DFT results

We ran r²SCAN+rVV10//rev-vdW-DF2 on the reaction TaBr5(g) + 7/3 [AlI3]2(g) + 7 H2(g) → Al3Ta(s) + 5/3 AlBr3(g) + 14 HI(g) (remark: this method missed its lab check, putting depositions too far uphill) and found that its reaction energy (electronic) is 13.36 eV, its reaction free energy at 200 °C with each gas at 1 bar is 9.03 eV, its reaction free energy at 300 °C with each gas at 1 bar is 8.23 eV and its reaction free energy at 400 °C with each gas at 1 bar is 7.46 eV.
When the ligand transfer F* + AlCl(CH3)2 → CH3* + AlFCl(CH3), which hands CH3 to a top Al atom (originally bonded to 2 O and 2 F) on amorphous Al2O3 surface with an F coverage of 7.2 nm⁻² (periodic surface cell, 1.11 nm² in area) is calculated with transition-state theory on RPBE//r²SCAN+rVV10 (remark: r2SCAN+rVV10 missed its lab check on barriers; a higher saddle may lie on the way; one patch of a glass that a learned potential made; the products lie above the transition state; the surface is metastable, as it has a lower form), the log10 of the rate constant (s⁻¹) from the adsorbed state at 150 °C is 1.5, the log10 of the rate constant (s⁻¹) from the adsorbed state at 250 °C is 3.6 and the log10 of the rate constant (s⁻¹) from the adsorbed state at 350 °C is 5.1.
We ran r²SCAN-D4/SMD//B3LYP-D4 on the aqueous cleavage of the Si-N bond of SiF-NH at a corner of the cage Si4(NH)6, whose other corners bear H (a cluster model of silicon nitride) by water (3 further explicit waters, in pure water, associative path) (remark: this method missed its lab check; ωB97M-V's Si-N barriers are far below those from measured etch rates) and found that its ΔG‡(25 °C, largest rise from reactants or any earlier minimum) is 61.5 kJ/mol and its common logarithm of the transition-state theory (TST) rate per bond per second in pure water at 25 °C is 2.0.
When C (space group Fd-3m, #227) (relaxed [100] tensile loading at a fixed hydrostatic pressure of −2 GPa, stress and strain measured from equilibrium at that pressure) is calculated with r2SCAN meta-GGA, the strain enthalpy at 15% tensile strain is 382.1 meV atom⁻¹, the strain enthalpy at 17.5% tensile strain is 508.4 meV atom⁻¹, the strain enthalpy at 20% tensile strain is 648.6 meV atom⁻¹, the strain enthalpy at 22.5% tensile strain is 801.2 meV atom⁻¹, the strain enthalpy at 25% tensile strain is 964.5 meV atom⁻¹ and the strain enthalpy at 27.5% tensile strain is 1137.3 meV atom⁻¹.
When an O atom (of a hydroxyl; neighbours Zn at 2.08 Å (which has 4 O), In at 2.17 Å (5 O), In at 2.31 Å (5 O); H at 1.009 Å; 1.01 Å from the defect) at interstitial H (charge +1; as a hydroxyl; nearest metals Zn at 2.4 Å, In at 2.5 Å, In at 2.6 Å, In at 2.7 Å and In at 2.7 Å) in amorphous In-Ga-Zn oxide (In:Ga:Zn = 4:1:1) is calculated with r2SCAN meta-GGA (remark: such values missed their lab check; a learned potential made the glass), the ¹⁷O quadrupolar coupling constant C_Q is -3.45 MHz and the asymmetry ηQ of the quadrupole coupling tensor is 0.75.
We ran HSE06 on r²SCAN+rVV10 geometries on P42/nmc-phase ZrO2 with 3.12% Ge cation substitution and uncompensated vacancies on 1.56% of the O sites (zero pressure, one Zr31GeO63 SQS) (remark: not checked against measurements) and found that its theoretical bandgap energy (counting any defect levels) is 3.93 eV.
We ran PBE0-D3(BJ) on the gas-phase reaction Mo(OEt)5 → MoH(OEt)4 + MeCHO (remark: not checked against measurements) and found that its single-step enthalpy barrier at 298 K is 176.9 kJ/mol and its single-step entropy of the transition state relative to the reactants at 298 K and 1 bar is -4 J/(mol K).
We ran PBEsol on r²SCAN geometries on N on O's site (2.0 Å into the amorphous HfO2 from the electrode's outer plane; nearest its centre are N at 0.0 Å, Ti at 1.9 Å and Hf at 2.0 Å) in a stack of a-HfO2/a-SiO2 between TiN(001) electrodes with 1.7 extra O atoms per nm² (remark: atoms' shifts narrowly missed their lab check; one small model of the interface) and found that its change in initial-state Ti 2p binding energy caused by the defect at one atom 3.6 Å from its centre is -0.04 eV.